Simulation summary

formula, space group, system, method, remark, result
LuO6Sr2W, "C2/m, #12", strained +6.75% in shear between [100] and [010], optB88-vdW, -, electronic DOS in a window of about ±0.2 eV centered on the Fermi energy 0.371 states/eV per atom; energy relative to the unstrained structure 9.553 meV/atom; τ_shear 3.835 GPa
PtRu, "P4/mmm, #123", strained +3.6% in shear between [100] and [001], DFT (r2SCAN), -, electronic DOS in a window of about ±0.2 eV centered on the Fermi energy 1.332 states/eV per atom; mean Fermi velocity ⟨vF⟩ 4.859 10⁵ m/s; energy relative to the unstrained structure 12.73 meV/atom; τ_shear 7.669 GPa
AgCu, Pm-3m, -, mTASK, -, electronic DOS in a window of about ±0.2 eV centered on the Fermi energy 0.258 states/eV per atom; mean Fermi velocity ⟨vF⟩ 14.19 10⁵ m/s
CrV4, "R-3m, #166", strained +0.75% in shear between [11-20] and [0001], DFT (r2SCAN), -, electronic DOS in a window of about ±0.2 eV centered on the Fermi energy 1.313 states/eV per atom; energy relative to the unstrained structure 0.144 meV/atom; τ_shear 0.503 GPa
CMo2N3Nb2, "P2/m, #10", -, revTPSS, -, electronic DOS in a window of about ±0.2 eV centered on the Fermi energy 0.268 states/eV per atom
FeCo4Mn, P6/mmm, -2.4% uniaxial strain along [0001], DFT (LDA), -, electronic DOS in a window of about ±0.2 eV centered on the Fermi energy 1.805 states/eV per atom; spin polarization ratio near the Fermi energy 11.02 %; maximum spin magnetic moment on a single atom 1.616 μ_B
CuGaNi2, "P4/mmm, #123", -, r2SCAN+rVV10, -, electronic DOS in a window of about ±0.2 eV centered on the Fermi energy 0.299 states/eV per atom
NiSn4, "I4/mmm, #139", -1.2% biaxial strain parallel to (001), optB88-vdW, -, electronic DOS in a window of about ±0.2 eV centered on the Fermi energy 0.484 states/eV per atom; mean biaxial stress (tension positive) -1.757 GPa
Ag4Mg3Ti, "P4/mmm, #123", -, r2SCAN+D3(BJ)-ATM, -, electronic DOS in a window of about ±0.2 eV centered on the Fermi energy 0.565 states/eV per atom
Co3PtSi4, "R3, #146", -, DFT (r2SCAN), -, electronic DOS in a window of about ±0.2 eV centered on the Fermi energy 0.424 states/eV per atom
C2Mo3Sn2Ti, "P3m1, #156", -, DFT (r2SCAN), -, electronic DOS in a window of about ±0.2 eV centered on the Fermi energy 0.505 states/eV per atom
Hf6N2O, P-31m, at 2.5 GPa, TM, -, electronic DOS in a window of about ±0.2 eV centered on the Fermi energy 0.665 states/eV per atom
TiAuZn2, P4/mmm, -, r2SCAN+SOC, -, electronic DOS in a window of about ±0.2 eV centered on the Fermi energy 0.852 states/eV per atom; mean Fermi velocity ⟨vF⟩ 3.730 10⁵ m/s
TiRe, Pm-3m, -, vdW-DF3-opt2, -, electronic DOS in a window of about ±0.2 eV centered on the Fermi energy 0.738 states/eV per atom; mean Fermi velocity ⟨vF⟩ 6.353 10⁵ m/s
PdSiY2, "Amm2, #38", -, hybrid DFT (HSE06), -, electronic DOS in a window of about ±0.2 eV centered on the Fermi energy 0.371 states/eV per atom; mean Fermi velocity ⟨vF⟩ 4.003 10⁵ m/s
AuPd2, I4/mmm, -, DFT (LDA), -, electronic DOS in a window of about ±0.2 eV centered on the Fermi energy 1.350 states/eV per atom; mean Fermi velocity ⟨vF⟩ 3.028 10⁵ m/s
CuNb, "P4/mmm, #123", -, r2SCAN+rVV10, -, electronic DOS in a window of about ±0.2 eV centered on the Fermi energy 0.835 states/eV per atom; mean Fermi velocity ⟨vF⟩ 5.222 10⁵ m/s
SiTa, "P-6m2, #187", -, vdW-DF, -, electronic DOS in a window of about ±0.2 eV centered on the Fermi energy 0.441 states/eV per atom; mean Fermi velocity ⟨vF⟩ 6.105 10⁵ m/s
MoNi2Ru2, "I4mm, #107", strained +4.5% in shear between [001] and [110], WC, -, electronic DOS in a window of about ±0.2 eV centered on the Fermi energy 1.188 states/eV per atom
Sc2Se, P4/nmm, -, HSE03, -, electronic DOS in a window of about ±0.2 eV centered on the Fermi energy 0.583 states/eV per atom
Ga5Zr3, "Pmmm, #47", -, DFT-PBEsol, -, electronic DOS in a window of about ±0.2 eV centered on the Fermi energy 0.491 states/eV per atom; shear modulus (VRH average) 64.85 GPa; Young's modulus (Voigt–Reuss–Hill average) 162.8 GPa; Voigt-Reuss-Hill Poisson ratio ν_VRH 0.255; polycrystalline longitudinal sound velocity 5.181 km s⁻¹; transverse sound velocity vt of the polycrystalline aggregate 2.970 km s⁻¹
Fe2RhRuSi4Sr2, "C222, #21", -, DFT (r2SCAN), -, electronic DOS in a window of about ±0.2 eV centered on the Fermi energy 0.601 states/eV per atom
AgNPtSr2, "P4/mmm, #123", -, DFT-PBEsol, -, electronic DOS in a window of about ±0.2 eV centered on the Fermi energy 0.372 states/eV per atom; shear modulus (VRH average) 36.31 GPa; Young's modulus (Voigt–Reuss–Hill average) 93.07 GPa; c11 109.5 GPa; c12 20.31 GPa; c13 42.84 GPa
SrZn5, "F-43m, #216", -, mBEEF, -, electronic DOS in a window of about ±0.2 eV centered on the Fermi energy 0.348 states/eV per atom
ordered Ba2Zn0.5Cd0.5, "Cmmm, #65", -4.5% biaxial strain parallel to (001), rev-vdW-DF2, -, electronic DOS in a window of about ±0.2 eV centered on the Fermi energy 1.009 states/eV per atom; energy relative to the unstrained structure 20.14 meV/atom; mean biaxial stress (tension positive) -1.713 GPa
BaMgPd2Zn2, "P-3m1, #164", +0.5% biaxial strain parallel to (11-20), WC, -, electronic DOS in a window of about ±0.2 eV centered on the Fermi energy 0.408 states/eV per atom; energy relative to the unstrained structure 0.315 meV/atom; mean biaxial stress (tension positive) 0.393 GPa
AlRh2Zn, "Fm-3m, #225", -1% [001] uniaxial strain, DFT-PBEsol, -, electronic DOS in a window of about ±0.2 eV centered on the Fermi energy 0.280 states/eV per atom; mean Fermi velocity ⟨vF⟩ 7.701 10⁵ m/s; energy relative to the unstrained structure 0.932 meV/atom; applied uniaxial stress (σ > 0 for tension) -2.287 GPa
HfS2Te2Zr, "P-3m1, #164", +1% biaxial strain parallel to (0001), rVV10, -, electronic DOS in a window of about ±0.2 eV centered on the Fermi energy 0.341 states/eV per atom; energy relative to the unstrained structure 1.974 meV/atom; mean biaxial stress (tension positive) 1.141 GPa
NScSnTi, "P63mc, #186", -, hybrid DFT (HSE06), -, electronic DOS in a window of about ±0.2 eV centered on the Fermi energy 0.378 states/eV per atom
LaO4Sr, "Cm, #8", +2.25% biaxial strain parallel to (100), DFT (r2SCAN), "doubtful: the average over energy may be far from the value at the Fermi level itself, and can even change the other way", electronic DOS in a window of about ±0.2 eV centered on the Fermi energy 1.135 states/eV per atom
Pt2RhZn3, "P4/mmm, #123", -, DFT-PBEsol, -, electronic DOS in a window of about ±0.2 eV centered on the Fermi energy 0.222 states/eV per atom; shear modulus (VRH average) 52.91 GPa; Young's modulus (Voigt–Reuss–Hill average) 146.1 GPa; c11 224.8 GPa; c12 206.4 GPa; c13 176.4 GPa
Co2Ir3RhTa2, "Fmmm, #69", -, AM05, -, electronic DOS in a window of about ±0.2 eV centered on the Fermi energy 0.596 states/eV per atom